Calculated properties

1. ScHfSb [No. 129], Sc_i^0, 24-atom cell, from the pure elements: HSE06 (remark: doubtful: it includes the strain energy of another functional's geometry) formation energy 3.30 eV
2. double perovskite Ba2MgUO6, H_i^0, 40-atom cell, from the pure elements: r2SCAN (remark: doubtful: it includes the strain energy of another functional's geometry) formation energy 0.57 eV
3. IrAlF6 [No. 148], V_Al^0, 32-atom cell, from the pure elements: PBEsol formation energy 9.26 eV
4. In2Al5P2As5 [No. 8], P_As^0 (site 3 of 5), 42-atom cell, from the pure elements: r2SCAN+D3(BJ) (remark: doubtful: it includes the strain energy of another functional's geometry) formation energy -0.11 eV